{"formula": "Σ17(410) copper grain boundary with sulfur atoms occupying interstices 1 and 3", "xc": "r²SCAN", "segregation energy normalised per defect [eV]": -1.34, "GB excess volume [angstrom]": 1.57, "area-specific resistance [fΩ m²]": 1.086}
{"formula": "a Σ3(112) grain boundary in Cu with O in hole 1", "xc": "r²SCAN", "segregation energy normalised per defect [eV]": -0.861, "grain boundary energy (GBE) [J/m^2]": -0.203, "GB excess volume [angstrom]": 0.530, "area-specific resistance [fΩ m²]": 1.153}
{"formula": "Σ9(114) coincidence-site-lattice boundary in molybdenum hosting sulfur in interstitial cavity no. 2", "xc": "PET-MAD (a learned potential)", "segregation energy normalised per defect [eV]": -2.39, "grain boundary energy (GBE) [J/m^2]": 0.0317, "GB excess volume [angstrom]": 0.739}
{"formula": "Σ13(510) grain boundary in W with B in hole 1 and B in hole 2 and B in hole 3", "xc": "PET-MAD (a learned potential)", "segregation energy normalised per defect [eV]": -2.73, "GB excess volume [angstrom]": 0.928}